DFT results

Al<sub>2</sub>C<sub>4</sub>MoTi<sub>5</sub> in P-3m1, No. 164 by DFT (PBEsol) → density of states within about 0.4 eV of the Fermi level 0.346 states/eV per atom, shear modulus (Hill average) 137.6 GPa, Young's modulus (Hill average) 327.6 GPa, elastic constant C11 376.3 GPa, elastic constant C12 85.57 GPa, elastic constant C13 88.68 GPa